We ran ωB97M-V/C-PCM//B3LYP-D4 on the aqueous cleavage of the Al-N bond of Al(OH)2(H2O)-NHAl(OH)2(H2O) (a cluster model of AlN) by H2PO4⁻ (3 further explicit waters, etchant at 1 mol/L, a path on which the metal first binds the new group) (remark: this method missed its lab check; the metal has fewer neighbors than in many solids, so may react far more easily than its film; the metal may hold too few waters; ωB97M-V's barriers on metals are below measured ones; forms with a further bridge, which can be much lower, were left out) and found that its Gibbs energy barrier at 25 °C (largest rise from the reactants or any minimum reached first) is 33.1 kJ/mol and its log10 of the Eyring rate per bond in s⁻¹ (25 °C, 1 mol/L of etchant) is 7.0.
We ran PBE0-D3(BJ)/SMD//B3LYP-D4 on the Ge(SiH3)(OH)2-SiH3 + H2O2 reaction in water (Ge–Si bond oxidation, cluster model of SiGe) (1 further explicit water, etchant at 1 mol/L, multistep oxidation) (remark: this method missed its lab check; ωB97M-V's barriers for Ge and SiGe are far above those from measured etch rates) and found that its Gibbs energy barrier at 25 °C (largest rise from the reactants or any minimum reached first) is 100.9 kJ/mol and its log10 of the Eyring rate per bond in s⁻¹ (25 °C, 1 mol/L of etchant) is -4.9.
We ran r2SCAN-D4/SMD//B3LYP-D4 on the aqueous cleavage of the Si-N bond of Si(NH2)2F-NHSiH3 (a cluster model of silicon nitride) by acid hydrolysis with H3O⁺ (2 further explicit waters, etchant at 1 mol/L, an alternative to the lowest path found, associative path) (remark: this method missed its lab check; rough, as a constrained structure stands in for a saddle; ωB97M-V's Si-N barriers are far below those from measured etch rates) and found that its Gibbs energy barrier at 25 °C (largest rise from the reactants or any minimum reached first) is 52.6 kJ/mol.
When the aqueous cleavage of the Si-Si bond of SiH2-SiH2 in the ring SiH2(SiH2)3 (a cluster model of amorphous silicon) by F⁻ (plus 3 explicit H2O, etchant conc. 1 M, proceeding associatively) is calculated with LC-ωPBE-D3(BJ)/SMD//B3LYP-D4 (remark: this method missed its lab check), the Gibbs energy barrier at 25 °C (largest rise from the reactants or any minimum reached first) is 62.7 kJ/mol and the log10 of the Eyring rate per bond in s⁻¹ (25 °C, 1 mol/L of etchant) is 1.8.
When the aqueous cleavage of the Ga-O bond of [Ga(OH)3-OSi(OH)3]⁻ (a cluster model of a silicate of Ga) by HCl (3 further explicit waters, etchant at 1 mol/L, its parts already together, an alternative to the lowest path found, a path on which the metal first binds the new group) is calculated with r2SCAN-D4/SMD//B3LYP-D4 (remark: this method missed its lab check; the vibrations don't confirm a saddle; the metal has fewer neighbors than in many solids, so may react far more easily than its film; the metal may hold too few waters; ωB97M-V's barriers on metals are below measured ones; forms with a further bridge, which can be much lower, were left out), the Gibbs energy barrier at 25 °C (largest rise from the reactants or any minimum reached first) is 44.7 kJ/mol.
When the H3O⁺-assisted cleavage of the Si–N bond of Si(NH2)(OH)2-N(SiH3)2 (a Si3N4 model cluster) by HF in water (3 additional explicit water molecules, 1 M preassociated etchant, associative pathway) is calculated with r2SCAN-D4/SMD//B3LYP-D4 (remark: this method missed its lab check; probably overstates the barrier, as another protonated group would leave first; ωB97M-V's Si-N barriers are far below those from measured etch rates), the Gibbs energy barrier at 25 °C (largest rise from the reactants or any minimum reached first) is 23.3 kJ/mol and the log10 of the Eyring rate per bond in s⁻¹ (25 °C, 1 mol/L of preassociated etchant) is 8.7.
We ran LC-ωPBE-D3(BJ)/SMD//B3LYP-D4 on the aqueous oxidation of the Si-As bond of SiH2(OH)-AsH2 (a cluster model of arsenic-doped silicon) by H2O2 (3 more waters included explicitly, 1 mol dm⁻³ etchant, oxidation proceeds stepwise) (remark: this method missed its lab check) and found that its Gibbs energy barrier at 25 °C (largest rise from the reactants or any minimum reached first) is 113.9 kJ/mol and its log10 of the Eyring rate per bond in s⁻¹ (25 °C, 1 mol/L of etchant) is -7.2.
When Si–N bond cleavage by aqueous HF2⁻ in the silicon nitride cluster model Si(NHSiH3)(NH2)2-NH2 (plus 3 explicit H2O, etchant conc. 1 M, proceeding associatively) is calculated with r2SCAN-D4/SMD//B3LYP-D4 (remark: this method missed its lab check; ωB97M-V's Si-N barriers are far below those from measured etch rates), the Gibbs energy barrier at 25 °C (largest rise from the reactants or any minimum reached first) is 22.1 kJ/mol and the log10 of the Eyring rate per bond in s⁻¹ (25 °C, 1 mol/L of etchant) is 8.9.
We ran LC-ωPBE-D3(BJ)/SMD//B3LYP-D4 on Si-Si bond cleavage in SiH2(OH)-SiH2OH (a cluster model of silicon) by OH⁻ in aqueous solution (plus 3 explicit H2O, etchant conc. 1 M, proceeding associatively) (remark: this method missed its lab check) and found that its Gibbs energy barrier at 25 °C (largest rise from the reactants or any minimum reached first) is 61.1 kJ/mol and its log10 of the Eyring rate per bond in s⁻¹ (25 °C, 1 mol/L of etchant) is 2.1.
When the Ge(SiH3)(OH)2-SiH3 + HO2⁻ reaction in aqueous solution (Ge–Si bond oxidation, SiGe cluster model) (3 more waters included explicitly, 1 mol dm⁻³ etchant, oxidation proceeds stepwise) is calculated with DLPNO-CCSD(T)/CBS//B3LYP-D4 plus ωB97M-V/SMD solvation (remark: this method missed its lab check; another path, with a much lower barrier, may be taken instead; ωB97M-V's barriers for Ge and SiGe are far above those from measured etch rates), the Gibbs energy barrier at 25 °C (largest rise from the reactants or any minimum reached first) is 33.2 kJ/mol and the log10 of the Eyring rate per bond in s⁻¹ (25 °C, 1 mol/L of etchant) is 7.0.
When the aqueous cleavage of the B-O bond of B(OH)2-OSi(OH)3 (a cluster model of borosilicate glass) by H2O2 (keeping its O-O bond) (3 further explicit waters, etchant at 1 mol/L, associative path) is calculated with ωB97M-V/SMD//B3LYP-D4 (remark: this method missed its lab check), the Gibbs energy barrier at 25 °C (largest rise from the reactants or any minimum reached first) is 57.8 kJ/mol, the log10 of the Eyring rate per bond in s⁻¹ (25 °C, 1 mol/L of etchant) is 2.7 and the log10 of the second-order Eyring rate constant per bond in L mol⁻¹ s⁻¹ (25 °C, dilute limit) is 2.7.
We ran r2SCAN-D4/SMD//B3LYP-D4 on Si nitride Si-N scission by HF (Si(NH2)2(OH)-NH2 cluster, aqueous phase) (plus 3 explicit H2O, etchant conc. 1 M, proceeding associatively) (remark: this method missed its lab check; ωB97M-V's Si-N barriers are far below those from measured etch rates) and found that its Gibbs energy barrier at 25 °C (largest rise from the reactants or any minimum reached first) is 24.4 kJ/mol and its log10 of the Eyring rate per bond in s⁻¹ (25 °C, 1 mol/L of etchant) is 8.5.